Simulation summary

The point defect V_Y× in YIr₃B (Pm3̄m) was studied in r2SCAN, where its vacancy-induced Δμ_tot equals 0.00 Bohr magnetons.
The (112) surface plane of Ti₂Fe₂Os₂AlSb (P4̄m2) (spin polarisation off) was studied in r2SCAN, where its E_surf equals 2.52 J m⁻².
Ti₂V₃C₄ (C2/m) was studied in r2SCAN, where its ρ_calc equals 5.33 g/cc, its energy relative to competing phases equals 43 meV per atom, its cohesive energy Ec equals 6.73 eV atom⁻¹ and its DOS(EF) equals 0.42 per eV per atom.
ordered Ba₂PtHf₀.₅Ti₀.₅O₆ (P3̄m1) was studied in r2SCAN+rVV10, where its net spin moment equals 0.00 μB/atom.
Within r2SCAN, Y₂Ti₂Si₂O₁₁ (P2₁/c) is found to have a V/N of 11.8 Å³ per atom.
Within r2SCAN+rVV10, the (001) surface of LaReO4(CO3) (P21/c) is found to have an E_surf of 0.38 J m⁻².
Within r2SCAN+rVV10, Ta₄WMo₂As₂ (I4/mmm) is found to have a ρ_calc of 13.88 g/cc, a cohesive energy Ec of 6.85 eV atom⁻¹ and a DOS(EF) of 0.494 per eV per atom.
Within r2SCAN, the (12̄3) surface plane of BiSc₃Ge₆Te₁₂ (P1̄) (remark: perhaps lowered by a distortion) is found to have an E_surf of 0.27 J m⁻².
HgV₂TeO₈ (P2₁/c) was studied in HSE06, where its calculated smallest direct gap equals 3.58 eV.
Within HSE06, Sr2La2CoFeO8 (Amm2) is found to have a V/N of 13.0 Å³ per atom.
Bi7As9O23 (P1) was studied in r2SCAN+rVV10, where its E_form equals -1.33 eV atom⁻¹.
CdInCl₃ (Pnma) was studied in r2SCAN+rVV10, where its net spin moment equals 0.00 μB/atom.